First-principles data

Formula & Space group & Functional & Bulk elastic modulus [GPa] & experiment \\
\hline
Ba$_2$NH & R$\bar{3}$m & r2SCAN+rVV10 & 37 & - \\
As2Li3Lu & P-3m1 & r²SCAN & 60 & - \\
SrNiF$_6$ & R$\bar{3}$m & r2SCAN+U & 67 & - \\
GaNaTe2 & I4/mcm & r2SCAN+rVV10 & 27 & - \\
Rh$_2$MoO$_6$ & P4$_2$/mnm & r2SCAN+U & 261 & - \\
CaTaN$_2$ & R$\bar{3}$m & r²SCAN & 215 & - \\
MgBeF$_4$ & I4$_1$/a & r²SCAN & 100 & - \\
Li$_4$ScF$_7$ & F$\bar{4}$3m & r²SCAN & 59 & - \\
V2O5 & Cc & r2SCAN+rVV10 & 42 & V2O5 (Pmmn): bulk modulus 50 GPa \\
CsBrF$_2$ & C2/m & r2SCAN+rVV10 & 22 & - \\
BaZr(BO3)2 & R-3 & r²SCAN & 97 & - \\
BiMgO(BO$_3$) & Pnma & r2SCAN+rVV10 & 71 & - \\
BaIrSi & P213 & r²SCAN & 84 & - \\
LaRu$_4$B$_4$ & P4$_2$/n & r²SCAN & 235 & - \\
Li$_2$MgO$_2$ & Pbcn & r²SCAN & 72 & - \\
TiIrSn & F$\bar{4}$3m & r²SCAN & 158 & - \\
Li$_2$GeF$_6$ & P321 & r²SCAN & 50 & - \\
CaPtRh$_2$O$_6$ & Cmcm & r²SCAN & 110 & - \\
KICl$_2$ & Pbca & r2SCAN+rVV10 & 14 & - \\
BaHS(BH$_4$) & Cm & r2SCAN+rVV10 & 20 & - \\
tetragonal zircon BiVO$_4$ & - & r²SCAN & 125 & BiVO4 (C2/c): bulk modulus 150 GPa \\
BaH$_2$SI$_2$ & Pnma & r²SCAN & 14 & - \\
h-ZrRuP & P-62m & r²SCAN & 224 & - \\
AgMgAuO4 & Imma & r²SCAN & 76 & - \\